With RPBE, we obtain for rock-salt ZnO in Fm-3m an energy relative to wurtzite of 171.6 meV atom⁻¹.

With GGA-PBE, we obtain for zincblende cadmium monosulfide (remark: doubtful: it includes the strain energy of another functional's geometry) an energy relative to wurtzite of 1.12 meV atom⁻¹.